Calculations on Y6Pd4MgGa (I4/mmm) with LAK (remark: doubtful: it includes the strain energy of another functional's geometry) yield an energy of mixing from Y3Pd2Mg and Y3Pd2Ga in the P4/mmm structure of 2.052 meV/atom.